amorphous InGaZnO$_4$ cooled from the melt at 3 K/ps, O atom (bonded to 1 In, 1 Ga and 2 Zn; 3.90 Å from the defect) at an O vacancy holding one H (charge -1; as H on metal; the missing O was bonded to 3 Ga; nearest metals Ga at 1.9 Å, Ga at 2.4 Å, Ga at 2.5 Å, Ga at 2.7 Å and Zn at 3.4 Å) / r2SCAN meta-GGA (remark: not checked against measurements; a learned potential made the glass; it may ionize in a larger cell; metals trap two of the electrons, and in HSE06 such forms are almost never as stable as charge +1; without the cell's charged background, about 0.2 eV higher per unit of positive charge; with the core hole its sign may differ) / initial-state ΔBE(O 1s) vs. the O mean in the defect-free film 0.31 eV / initial-state contribution to the O 1s binding energy shift, referenced to the same atom with no defect present 0.05 eV